First-principles data

Ge(100)-(2×1), with one H on each dimer atom, recoil ejection of H from the surface, kick 50° from the outward normal at a random open azimuth to the H atom, which has 1 H-Ge bond to the surface and is outermost, 1.28 nm² cell at 0 K, one trajectory after a recoil of 3.892 eV
functional: r2SCAN molecular dynamics
max. H restoring force: 2.29 eV/Å
upward displacement of the H atom at maximum force: 0.33 angstrom
trajectory angle to the surface normal upon detachment of the hydrogen: 73 deg
parallel kinetic energy E∥ of H on clearing the surface: 0.67 eV
kinetic energy of the substrate when H clears the surface: 0.01 eV
largest substrate-atom displacement u_max at the instant the emitted H gets clear: 0.09 angstrom

Si(110), with one H on each top Si atom, then modified (added HCl: 3.2 per nm²), recoil ejection of H from the surface, kick along the outward normal to the H atom, which has 1 H-Si bond to the surface and lies 0.97 Å below the highest atom, 1.25 nm² cell at 0 K, one trajectory after a recoil of 4.168 eV
functional: r2SCAN molecular dynamics
max. H restoring force: 3.00 eV/Å
upward displacement of the H atom at maximum force: 1.15 angstrom
trajectory angle to the surface normal upon detachment of the hydrogen: 40 deg
parallel kinetic energy E∥ of H on clearing the surface: 0.10 eV
kinetic energy of the substrate when H clears the surface: 0.10 eV
largest substrate-atom displacement u_max at the instant the emitted H gets clear: 0.22 angstrom